With PBE0-D3(BJ)//ωB97X-D3(BJ), we obtain for the gas-phase reaction WCl5 + SiF(OSiH3)3 → WCl4F + SiCl(OSiH3)3 (second reactant: a molecular model of a fluoride; surface modeled: silica) (remark: not checked against measurements; strong spin-orbit coupling is left out) an enthalpic barrier at 298 K from infinitely separated reactants along the doublet reaction path of 70.4 kJ mol⁻¹.

With r2SCAN-D4//ωB97M-V, we obtain for the gas-phase reaction In(NMe2)3 + H2S → In(NMe2)2(SH) + HNMe2 (remark: not checked against measurements; the reactants first form a complex; the barrier from the reactants' complex may be much higher) a ΔH‡ (298 K), one step, relative to separated reactants of -47.5 kJ mol⁻¹.

Calculations on the gas-phase reaction HfI4 + SiCl(OSiH3)3 → HfClI3 + SiI(OSiH3)3 (second reactant: a molecular model of a chloride; surface modeled: silica) with r2SCAN-D4//ωB97X-D3(BJ) (remark: not checked against measurements; another of the model's groups binds in the highest saddle, which may lie too low) yield an activation enthalpy ΔH‡ at 298 K for the singlet pathway from isolated reactants of 75.0 kJ mol⁻¹.

With r2SCAN-D4//ωB97X-D3(BJ), we obtain for the gas-phase reaction HfCpCl3 + Si(NH2)3 → HfCpCl2 + SiCl(NH2)3 (second reactant: a molecular model of a K centre, which is a threefold Si with an unpaired electron; surface modeled: silicon nitride) (remark: not checked against measurements; another of the model's groups binds in the highest saddle, which may lie too low; a far lower saddle may exist; strong spin-orbit coupling is left out) an enthalpic barrier at 298 K from infinitely separated reactants along the doublet reaction path of 3.4 kJ mol⁻¹.

Calculations on the gas-phase reaction YMe3 + H2O → YMe2(OH) + CH4 with ωB97M(2)//PBE0-D3(BJ) (remark: not checked against measurements; the reactants first form a complex; the barrier from the reactants' complex may be much higher) yield a ΔH‡ (298 K), one step, relative to separated reactants of -96.1 kJ mol⁻¹.

With CCSD(T)//ωB97X-D3(BJ), we obtain for the abstraction reaction MoOF4 + CH3 → MoOF3 + CH3F in the gas phase (remark: the same calculation in ωB97M-V missed its lab check on activation energies; its basis overbinds saddles with such heavy atoms, so the barrier is probably too low) an enthalpic barrier at 298 K from infinitely separated reactants along the doublet reaction path of 68.0 kJ mol⁻¹.

With PW6B95-D3(BJ)//ωB97X-D3(BJ), we obtain for the gas-phase abstraction Ta((CH3)3CN)(N(CH3)2)3 + H → Ta((CH3)3CN)(CH3NCH2)(N(CH3)2)2 + H2 (remark: the same calculation in ωB97M-V missed its lab check on activation energies) an enthalpic barrier at 298 K from infinitely separated reactants along the doublet reaction path of 5.1 kJ mol⁻¹.

Calculations on the gas-phase reaction SiMe3(NHSiMe3) + HF → SiMe2F(NHSiMe3) + CH4 with r2SCAN-D4//PBE0-D3(BJ) (remark: not checked against measurements; the barrier from the reactants' complex may be much higher) yield a ΔH‡ (298 K), one step, relative to separated reactants of 103.7 kJ mol⁻¹.

Calculations on the gas-phase reaction ZnH(NMe2) → ZnH2 + MeN=CH2 with ωB97M-V//PBE0-D3(BJ) (remark: not checked against measurements) yield a ΔH^‡(298 K), single step of 173.3 kJ mol⁻¹, a single-step barrier height in Gibbs free energy at 298 K and 1 bar of 172 kJ mol⁻¹, a single-step barrier height in Gibbs free energy at 500 K and 1 bar of 171 kJ mol⁻¹ and a single-step barrier height in Gibbs free energy at 700 K and 1 bar of 169 kJ mol⁻¹.

Calculations on the gas-phase reaction P(nPr)3 → PH(nPr)2 + propene with CCSD(T)//PBE0-D3(BJ) (remark: not checked against measurements) yield a ΔH^‡(298 K), single step of 297.3 kJ mol⁻¹.

Calculations on the gas-phase reaction CH3NC(CH3)NCO → CH3NCCH2 + NHCO with r2SCAN+rVV10//ωB97M-V (remark: the same calculation in ωB97M-V missed its lab check on main-group barriers) yield a ΔH‡_298 (single step) of 169.8 kJ mol⁻¹.

Calculations on the gas-phase reaction Ru(dmpd)2 → Ru(CH3C(CH2)CHC(CH2)CH2) + Hdmpd (Hdmpd: 2,4-dimethyl-1,3-pentadiene, dmpd: 2,4-dimethylpentadienyl) with ωB97M(2)//PBE0-D3(BJ) (remark: the same calculation in ωB97M-V missed its lab check on main-group barriers; the saddle lies below the separated products) yield a ΔH‡_298 (single step) of 270.7 kJ mol⁻¹.